DFT results

With DD-RSH-CAM with spin-orbit coupling, we obtain for RaTiO3 (space group R3m) a theoretical smallest vertical gap relative to the band gap Eg, both from DD-RSH-CAM of 0.05 eV.
With DD-RSH-CAM with spin-orbit coupling, we obtain for Ag2HgO2 (space group P43212) a theoretical smallest vertical gap relative to the band gap Eg, both from DD-RSH-CAM of 0.00 eV.